Simulation summary

r²SCAN predicts that SrCaZn in No. 129 has a reflectance (λ = 450 nm) of 49 %, a reflectance (λ = 550 nm) of 72 %, a reflectance (λ = 633 nm) of 75 % and a reflectance (λ = 650 nm) of 73 %.
r²SCAN gives YAuGa3 in No. 119 a reflectance trough wavelength of 610 nm and a minimum reflectance of the dip of 53 %.
r2SCAN+U predicts that La2ZnMnO6 in P21/c has a stiffness matrix element C44 of 79.6 GPa, a stiffness matrix element C55 of 86.2 GPa, a stiffness matrix element C66 of 69.5 GPa, a stiffness matrix element C15 of -5.7 GPa, a stiffness matrix element C25 of 2.8 GPa and a stiffness matrix element C35 of 0.3 GPa.
r²SCAN predicts that ErPtIn in No. 189 has a bulk modulus of 115 GPa.
r²SCAN predicts that RhPt3 in No. 221 has a bare plasma frequency ω_pl of 7.61 eV, an rms Fermi velocity ⟨v_F²⟩^(1/2) of 4.90 ×10⁵ m/s, a resistivity–mean free path product (ρλ) of 4.81 ×10⁻¹⁶ Ω m² and a transport spin polarization of -7 %.
r2SCAN+rVV10 shifted to the HSE06 gap predicts that Ca2YbSb2 in No. 164 has a n_o(589 nm) of 3.01 and a real part of the refractive index for E ∥ c at 589 nm of 2.82.
r2SCAN+rVV10 gives BaRhAgSb2 in No. 129 an interband contribution to ε_2 at 3 eV of 8.6 and an interband contribution to ε_2 at 5 eV of 8.4.
HSE06 predicts that CuZrS3 in No. 11 has a calculated E_g (direct) of 1.00 eV.